Calculated properties

| Crystal | Symmetry | Functional | Formation enthalpy [eV per atom] |
|---|---|---|---|
| Sm3InC | Pm-3m | GGA-PBEsol | -0.4 |
| lead aluminate | Ama2 | r²SCAN | -2.7 |
| HgInSbTe | Pmm2 | r2SCAN+rVV10 | -0.2 |
| Te3SeO8 | P21 | r2SCAN+rVV10 | -1.0 |